First-principles data

Compound  Space group  System  Method  Remark  Highest zone-center phonon frequency [cm-1]
YMo4Cu3O12  Im-3  -  PBEsol  without LO-TO splitting  635
Cs4WO5  I4  -  PBEsol  without LO-TO splitting  819
TaCu3Al  Cmcm  -  EAM (force field)  doubtful: it relaxed to a cell whose proportions differ from the given one's by over 8%; without LO-TO splitting  271
CoNi2Ga  P4/mmm  (001) biaxial strain, ε = -2%  r²SCAN  without LO-TO splitting  294
In7NSb6  R3m  -  PET-OMat-S (machine-learned potential)  without LO-TO splitting  467
VZr2NbO8  Cmm2  -  PET-OMat-S (machine-learned potential)  without LO-TO splitting  760
tetragonal CHN  I4mm  -  PET-OMAD-S+D3(BJ) (machine-learned potential)  without LO-TO splitting  3015
SrLa4Mg  P4/mmm  -  PBEsol  without LO-TO splitting  192
CuInSn2O6  R3  -  MACE-MPA-0 (machine-learned potential)  without LO-TO splitting  565
Ag7Cu  C2/m  -  SevenNet-0 (machine-learned potential)  without LO-TO splitting  175
RbCl3  R-3m  -  PET-OMAD-S (machine-learned potential)  without LO-TO splitting  269
La9Co2Sn3  P-3m1  -  PET-OMat-S (machine-learned potential)  without LO-TO splitting  170
CaPbTe2  P4/mmm  -  PBEsol  without LO-TO splitting  152
HgZn6Te7  R3m  -  MACE-MPA-0 (machine-learned potential)  without LO-TO splitting  179
Al7As4Sb3  R3  -  SevenNet-l3i5 (machine-learned potential)  without LO-TO splitting  325
Sn4Se5S3  Pm  -  rVV10  without LO-TO splitting  286